Formula	Space group	Functional	Remark	Mixing enthalpy with respect to C2/m SrGe2Br6 and C2/m SrGe2Cl6 [meV/atom]
SrGe2BrCl5	No. 8	DFT-r2SCAN	doubtful: it includes the strain energy of another functional's geometry	-14.87